First-principles data

hexagonal GaN, Mo_i, M_tot = 2 μ_B at q = +2, M_tot = 1 μ_B at q = +1; DD-r2SCAN (remark: such barriers missed their lab check, and real ones can be far lower); Marcus barrier for electron capture in charge state +2: 0.03 eV; Marcus barrier for hole capture in charge state +1: 1.42 eV
diamond cubic Si (Fd-3m), Pd_Si-H_i pair, M_tot = 1 μ_B at q = 0, M_tot = 0 μ_B at q = -1; HISS (remark: the spin is unsure; a lower electronic state was found; one vibration describes it poorly; other motions may carry the capture; such barriers missed their lab check, and real ones can be far lower); Marcus barrier for electron capture in charge state 0: 0.04 eV